{"compound": "TiP", "space_group": "Fm-3m", "method": "r2SCAN", "elastic stiffness c44 [GPa]": 64.42, "ν_H": 0.242, "longitudinal sound speed in the polycrystalline material [km s⁻¹]": 7.870, "speed of sound (shear waves, polycrystal) [km s⁻¹]": 4.590, "Θ_D (elastic) [K]": 608.3}
{"compound": "Ti3Ru2Cu", "space_group": "P-3m1, No. 164", "method": "MACE-MPA-0 (machine-learned potential)", "elastic stiffness c44 [GPa]": 50.35, "ν_H": 0.367, "longitudinal sound speed in the polycrystalline material [km s⁻¹]": 5.678, "speed of sound (shear waves, polycrystal) [km s⁻¹]": 2.602, "Θ_D (elastic) [K]": 357.6}
{"compound": "LuOH", "space_group": "F-43m, No. 216", "method": "PBEsol+D3(BJ)", "elastic stiffness c44 [GPa]": 78.41, "ν_H": 0.265, "longitudinal sound speed in the polycrystalline material [km s⁻¹]": 5.221, "speed of sound (shear waves, polycrystal) [km s⁻¹]": 2.951, "Θ_D (elastic) [K]": 439.7}
{"compound": "Mg2Hg3SSe4", "space_group": "R3m", "method": "PET-OMat-S (machine-learned potential)", "elastic stiffness c44 [GPa]": 13.46, "ν_H": 0.343, "longitudinal sound speed in the polycrystalline material [km s⁻¹]": 3.306, "speed of sound (shear waves, polycrystal) [km s⁻¹]": 1.615, "Θ_D (elastic) [K]": 176.8}
{"compound": "W2CrMn", "space_group": "Fm-3m, No. 225", "system": "with the lattice vectors of V2CrMn", "method": "r2SCAN", "elastic stiffness c44 [GPa]": 184.4, "largest local spin magnetic moment μ_spin [μB]": 0.000, "ν_H": 0.329, "longitudinal sound speed in the polycrystalline material [km s⁻¹]": 6.696, "speed of sound (shear waves, polycrystal) [km s⁻¹]": 3.381, "Θ_D (elastic) [K]": 494.6}
{"compound": "WPt6Zn", "space_group": "P4/mmm, No. 123", "method": "SevenNet-0 (machine-learned potential)", "elastic stiffness c44 [GPa]": 69.32, "ν_H": 0.391, "longitudinal sound speed in the polycrystalline material [km s⁻¹]": 3.841, "speed of sound (shear waves, polycrystal) [km s⁻¹]": 1.625, "Θ_D (elastic) [K]": 219.1}
{"compound": "W3TiC2Ge2", "space_group": "P3m1, No. 156", "method": "PET-MAD-S 1.6 (machine-learned potential)", "elastic stiffness c44 [GPa]": 121.8, "ν_H": 0.296, "longitudinal sound speed in the polycrystalline material [km s⁻¹]": 4.999, "speed of sound (shear waves, polycrystal) [km s⁻¹]": 2.690, "Θ_D (elastic) [K]": 379.0}
{"compound": "MnPb2", "space_group": "I4/mcm, No. 140", "method": "MACE-MPA-0 (machine-learned potential)", "remark": "not the ground state", "elastic stiffness c44 [GPa]": 14.86, "highest zone-center phonon frequency of the computed cell [cm-1]": 110.8, "ν_H": 0.341, "longitudinal sound speed in the polycrystalline material [km s⁻¹]": 2.485, "speed of sound (shear waves, polycrystal) [km s⁻¹]": 1.222, "Θ_D (elastic) [K]": 140.6}
{"compound": "CaZn", "space_group": "Pm-3m, No. 221", "method": "HSE06", "elastic stiffness c44 [GPa]": 30.64, "ν_H": 0.205, "longitudinal sound speed in the polycrystalline material [km s⁻¹]": 4.299, "speed of sound (shear waves, polycrystal) [km s⁻¹]": 2.619, "Θ_D (elastic) [K]": 292.1}
{"compound": "SrLa2S2F4", "space_group": "I4/mmm, No. 139", "method": "SevenNet-0+D3(BJ) (machine-learned potential)", "elastic stiffness c44 [GPa]": 40.94, "ν_H": 0.304, "longitudinal sound speed in the polycrystalline material [km s⁻¹]": 5.134, "speed of sound (shear waves, polycrystal) [km s⁻¹]": 2.726, "Θ_D (elastic) [K]": 346.9}
{"compound": "TiNi4Al3", "space_group": "I4/mmm, No. 139", "method": "MACE-MPA-0 (machine-learned potential)", "elastic stiffness c44 [GPa]": 97.06, "ν_H": 0.344, "longitudinal sound speed in the polycrystalline material [km s⁻¹]": 6.315, "speed of sound (shear waves, polycrystal) [km s⁻¹]": 3.083, "Θ_D (elastic) [K]": 445.4}
{"compound": "ordered InP0.4As0.2Sb0.4", "space_group": "I-4m2, No. 119", "method": "PBEsol", "elastic stiffness c44 [GPa]": 32.24, "ν_H": 0.298, "Vickers hardness H_V from an empirical formula [GPa]": 3.745, "longitudinal sound speed in the polycrystalline material [km s⁻¹]": 4.002, "speed of sound (shear waves, polycrystal) [km s⁻¹]": 2.147, "Θ_D (elastic) [K]": 231.1}
{"compound": "Sc2RuPd", "space_group": "Fm-3m", "method": "r2SCAN", "elastic stiffness c44 [GPa]": 55.83, "ν_H": 0.324, "longitudinal sound speed in the polycrystalline material [km s⁻¹]": 5.439, "speed of sound (shear waves, polycrystal) [km s⁻¹]": 2.778, "Θ_D (elastic) [K]": 360.5}
{"compound": "La4Ga2O", "space_group": "I4/mmm, No. 139", "method": "MACE-MPA-0 (machine-learned potential)", "elastic stiffness c44 [GPa]": 18.17, "ν_H": 0.318, "longitudinal sound speed in the polycrystalline material [km s⁻¹]": 3.978, "speed of sound (shear waves, polycrystal) [km s⁻¹]": 2.055, "Θ_D (elastic) [K]": 227.6}
{"compound": "MnPt14Sn", "space_group": "P4/mmm, No. 123", "method": "MACE-MPA-0 (machine-learned potential)", "elastic stiffness c44 [GPa]": 71.01, "ν_H": 0.384, "longitudinal sound speed in the polycrystalline material [km s⁻¹]": 4.020, "speed of sound (shear waves, polycrystal) [km s⁻¹]": 1.746, "Θ_D (elastic) [K]": 234.0}
{"compound": "ScTiFe2", "space_group": "P4/mmm, No. 123", "method": "PET-OMat-S (machine-learned potential)", "elastic stiffness c44 [GPa]": 46.72, "ν_H": 0.314, "longitudinal sound speed in the polycrystalline material [km s⁻¹]": 5.984, "speed of sound (shear waves, polycrystal) [km s⁻¹]": 3.118, "Θ_D (elastic) [K]": 431.2}